Calculated properties

Formula & System & Theory & Remark & Change in the cell's dipole moment on adsorption (positive if its positive end points outward) [e Å] & Zero-point correction to the adsorption energy [eV] & Harmonic entropy of adsorption (250 °C, 1 bar) [J/(mol K)] \\
\hline
dried amorphous SiO2, with strained, exposed Si and 1.4 free OH per nm² & SiCl4 adsorbed, 1.45 nm² cell & r2SCAN+rVV10 & one patch of a glass that a learned potential made; the slab has a lower form & 0.10 & 0.02 & -151 \\